First-principles data

Within LAK, cubic Laves phase Al2Lu (remark: not checked against measurements) is found to have a Fermi surface area summed over both spins of 21.8 Å⁻², a mean Fermi velocity of 5.70 ×10⁵ m/s and a density of states at the Fermi level of 0.532 states/(eV atom). Within HSE06, NaCl-type zirconium monophosphide (remark: not checked against measurements) is found to have a Fermi surface area summed over both spins of 32.1 Å⁻², a mean Fermi velocity of 9.83 ×10⁵ m/s and a density of states at the Fermi level of 0.397 states/(eV atom). AuGa2 in Fm-3m was studied in PBEsol (remark: not checked against measurements), where its Fermi surface area summed over both spins equals 29.8 Å⁻², its mean Fermi velocity equals 12.2 ×10⁵ m/s and its density of states at the Fermi level equals 0.303 states/(eV atom). body-centered cubic magnesium metal was studied in r2SCAN (remark: not checked against measurements; the lattice has imaginary phonons at 295 K in one or more functionals), where its Fermi surface area summed over both spins equals 33.6 Å⁻², its mean Fermi velocity equals 12.7 ×10⁵ m/s and its density of states at the Fermi level equals 0.387 states/(eV atom). Within HSE06, beta′-AgZn in Pm-3m (remark: not checked against measurements) is found to have a Fermi surface area summed over both spins of 37.4 Å⁻², a mean Fermi velocity of 17.1 ×10⁵ m/s and a density of states at the Fermi level of 0.212 states/(eV atom). Within LAK, Al2CuMg in Cmcm (remark: not checked against measurements) is found to have a Fermi surface area summed over both spins of 25.1 Å⁻², a mean Fermi velocity of 10.7 ×10⁵ m/s and a density of states at the Fermi level of 0.262 states/(eV atom). Au2Y in I4/mmm was studied in r2SCAN (remark: not checked against measurements), where its Fermi surface area summed over both spins equals 19.2 Å⁻², its mean Fermi velocity equals 7.81 ×10⁵ m/s and its density of states at the Fermi level equals 0.347 states/(eV atom). Within TASK, ZrBe2 in P6/mmm (remark: not checked against measurements; the lattice has imaginary phonons at 295 K in one or more functionals) is found to have a Fermi surface area summed over both spins of 31.3 Å⁻², a mean Fermi velocity of 5.32 ×10⁵ m/s and a density of states at the Fermi level of 0.509 states/(eV atom).